Within r²SCAN, a Ga atom (bonded to 4 O; 3.80 Å from the defect) at an O vacancy (charge +2; the missing O was bonded to 1 In and 2 Ga; nearest metals Ga at 2.1 Å, Ga at 2.3 Å, In at 2.4 Å, Ga at 3.1 Å and Ga at 3.2 Å) in amorphous In-Ga oxide (In:Ga = 1:5) (remark: not checked against measurements; a learned potential made the glass; includes a lasting rearrangement of the glass; without the cell's charged background, about 0.2 eV higher per unit of positive charge; with the core hole its sign may differ) is found to have a Ga 1s BE shift (initial state only) vs. mean Ga BE of the defect-free film of 0.38 eV and an initial-state gallium 1s core-electron binding energy minus that of the same atom without the defect of 0.60 eV. A Ga atom (bonded to 5 O; to 4 O without the defect; 3.20 Å from the defect) at an O vacancy (charge +2; the missing O was bonded to 3 Ga; nearest metals Ga at 1.9 Å, Ga at 2.4 Å, Ga at 2.7 Å, Ga at 3.0 Å and Ga at 3.2 Å) in amorphous Ga2O3 was studied in r²SCAN (remark: not checked against measurements; a learned potential made the glass; without the cell's charged background, about 0.2 eV higher per unit of positive charge; with the core hole its sign may differ), where its Ga 1s BE shift (initial state only) vs. mean Ga BE of the defect-free film equals 0.51 eV and its initial-state gallium 1s core-electron binding energy minus that of the same atom without the defect equals 0.45 eV. A Ga atom (bonded to 4 O; 3.82 Å from the defect) at an O vacancy (charge 0; the missing O was bonded to 2 Ga and 1 Zn; nearest metals Ga at 1.2 Å, Ga at 1.6 Å, Zn at 2.1 Å, Zn at 2.8 Å and Ga at 3.2 Å) in a-GaZnO (Ga:Zn = 1:1) was studied in r²SCAN (remark: not checked against measurements; a learned potential made the glass; with the core hole its sign may differ), where its Ga 1s BE shift (initial state only) vs. mean Ga BE of the defect-free film equals -0.20 eV and its initial-state gallium 1s core-electron binding energy minus that of the same atom without the defect equals 0.06 eV. Within r²SCAN, a Ga atom (bonded to 6 O; 3.63 Å from the defect) at interstitial H (charge +1; as a hydroxyl; nearest metals Ga at 2.3 Å, Zn at 2.4 Å, Zn at 2.4 Å, Ga at 2.7 Å and Ga at 3.0 Å) in amorphous indium gallium zinc oxide with an atomic ratio of In:Ga:Zn = 1:4:1 (remark: not checked against measurements; a learned potential made the glass; without the cell's charged background, about 0.2 eV higher per unit of positive charge; with the core hole its sign may differ) is found to have a Ga 1s BE shift (initial state only) vs. mean Ga BE of the defect-free film of 0.26 eV and an initial-state gallium 1s core-electron binding energy minus that of the same atom without the defect of -0.08 eV. Within r²SCAN, a Ga atom (bonded to 5 O; to 6 O without the defect; 3.77 Å from the defect) at interstitial H (charge +1; as a hydroxyl; nearest metals Ga at 2.3 Å, Ga at 2.3 Å, Ga at 2.5 Å, Ga at 3.3 Å and Ga at 3.3 Å) in amorphous Ga-Zn oxide (Ga:Zn = 5:1) (remark: not checked against measurements; a learned potential made the glass; without the cell's charged background, about 0.2 eV higher per unit of positive charge; with the core hole its sign may differ) is found to have a Ga 1s BE shift (initial state only) vs. mean Ga BE of the defect-free film of -0.37 eV and an initial-state gallium 1s core-electron binding energy minus that of the same atom without the defect of 0.22 eV. A Ga atom (bonded to 4 O; 2.28 Å from the defect) at an O vacancy (charge +2; the missing O was bonded to 1 In, 2 Ga and 1 Zn; nearest metals Zn at 2.2 Å, Ga at 2.3 Å, Ga at 2.3 Å, In at 2.5 Å and Ga at 3.3 Å) in amorphous In-Ga-Zn oxide (In:Ga:Zn = 2:3:1) was studied in r²SCAN (remark: not checked against measurements; a learned potential made the glass; includes a lasting rearrangement of the glass; without the cell's charged background, about 0.2 eV higher per unit of positive charge; with the core hole its sign may differ), where its Ga 1s BE shift (initial state only) vs. mean Ga BE of the defect-free film equals -0.18 eV and its initial-state gallium 1s core-electron binding energy minus that of the same atom without the defect equals -0.09 eV. A Ga atom (bonded to 4 O; 3.18 Å from the defect) at interstitial H (charge -1; as a hydroxyl; nearest metals Ga at 2.4 Å, Zn at 2.5 Å, Zn at 2.7 Å, Ga at 3.2 Å and Ga at 3.2 Å) in a-GaZnO (Ga:Zn = 2:1) was studied in r²SCAN (remark: not checked against measurements; a learned potential made the glass; metals trap two of the electrons; without the cell's charged background, about 0.2 eV higher per unit of positive charge; with the core hole its sign may differ), where its Ga 1s BE shift (initial state only) vs. mean Ga BE of the defect-free film equals 0.34 eV and its initial-state gallium 1s core-electron binding energy minus that of the same atom without the defect equals 0.00 eV. A Ga atom (bonded to 4 O; 3.04 Å from the defect) at an O vacancy holding one H (charge +1; as H on metal; the missing O was bonded to 1 In and 2 Ga; nearest metals Ga at 1.7 Å, Ga at 2.1 Å, In at 2.5 Å, Ga at 3.0 Å and Zn at 3.6 Å) in amorphous indium gallium zinc oxide with an atomic ratio of In:Ga:Zn = 3:2:1 was studied in r²SCAN (remark: not checked against measurements; a learned potential made the glass; without the cell's charged background, about 0.2 eV higher per unit of positive charge; with the core hole its sign may differ), where its Ga 1s BE shift (initial state only) vs. mean Ga BE of the defect-free film equals 0.10 eV and its initial-state gallium 1s core-electron binding energy minus that of the same atom without the defect equals 0.14 eV. A Ga atom (bonded to 4 O; 3.64 Å from the defect) at an O vacancy holding one H (charge -1; as H on metal; the missing O was bonded to 2 In and 1 Ga; nearest metals Ga at 1.6 Å, In at 2.4 Å, In at 2.5 Å, Ga at 3.2 Å and Ga at 3.4 Å) in a-InGaO (In:Ga = 1:2) was studied in r²SCAN (remark: not checked against measurements; a learned potential made the glass; metals trap two of the electrons, and in HSE06 such forms are almost never as stable as charge +1; includes a lasting rearrangement of the glass; without the cell's charged background, about 0.2 eV higher per unit of positive charge; with the core hole its sign may differ), where its Ga 1s BE shift (initial state only) vs. mean Ga BE of the defect-free film equals 0.39 eV and its initial-state gallium 1s core-electron binding energy minus that of the same atom without the defect equals 0.58 eV. Within r²SCAN, a Ga atom (bonded to 4 O; 3.98 Å from the defect) at an O vacancy (charge 0; the missing O was bonded to 3 Ga; nearest metals Ga at 1.6 Å, Ga at 2.5 Å, Zn at 2.6 Å, Ga at 2.6 Å and Ga at 3.3 Å) in amorphous In-Ga-Zn oxide (In:Ga:Zn = 1:3:2) (remark: not checked against measurements; a learned potential made the glass; with the core hole its sign may differ) is found to have a Ga 1s BE shift (initial state only) vs. mean Ga BE of the defect-free film of -0.12 eV and an initial-state gallium 1s core-electron binding energy minus that of the same atom without the defect of -0.17 eV. A Ga atom (neighbours O at 1.85, 1.86, 1.86, 2.04 and 2.15 Å; nearest metal Ga at 2.94 Å; 2.53 Å from the defect) at interstitial H (charge +1; as a hydroxyl; nearest metals Ga at 2.5 Å, In at 2.6 Å, In at 2.9 Å, Ga at 3.1 Å and Ga at 3.2 Å) in a-InGaO (In:Ga = 1:1) was studied in r²SCAN (remark: not checked against measurements; a learned potential made the glass; without the cell's charged background, about 0.2 eV higher per unit of positive charge; with the core hole its sign may differ), where its Ga 1s BE shift (initial state only) vs. mean Ga BE of the defect-free film equals -0.02 eV and its initial-state gallium 1s core-electron binding energy minus that of the same atom without the defect equals 0.39 eV. Within r²SCAN, a Ga atom (bonded to 4 O; 3.05 Å from the defect) at an O vacancy (charge +2; the missing O was bonded to 1 In and 2 Ga; nearest metals Ga at 2.0 Å, In at 2.4 Å, Ga at 3.0 Å, Ga at 3.1 Å and Ga at 3.2 Å) in amorphous indium gallium zinc oxide with an atomic ratio of In:Ga:Zn = 1:2:1 (remark: not checked against measurements; a learned potential made the glass; without the cell's charged background, about 0.2 eV higher per unit of positive charge; with the core hole its sign may differ) is found to have a Ga 1s BE shift (initial state only) vs. mean Ga BE of the defect-free film of 0.06 eV and an initial-state gallium 1s core-electron binding energy minus that of the same atom without the defect of -0.07 eV. A Ga atom (bonded to 5 O; to 4 O without the defect; 3.25 Å from the defect) at an O vacancy with one H 3.6 Å away (charge -1; as H on metal; the missing O was bonded to 2 In and 1 Zn; the metals nearest to the vacant site are Zn at 1.4 Å, Ga at 1.5 Å, In at 2.4 Å, Zn at 2.9 Å and Zn at 3.5 Å) in amorphous InGaZnO$_4$ cooled from the melt at 3 K/ps was studied in r²SCAN (remark: not checked against measurements; a learned potential made the glass; metals trap two of the electrons, and in HSE06 such forms are almost never as stable as charge +1; without the cell's charged background, about 0.2 eV higher per unit of positive charge; with the core hole its sign may differ), where its Ga 1s BE shift (initial state only) vs. mean Ga BE of the defect-free film equals 0.21 eV and its initial-state gallium 1s core-electron binding energy minus that of the same atom without the defect equals 0.21 eV.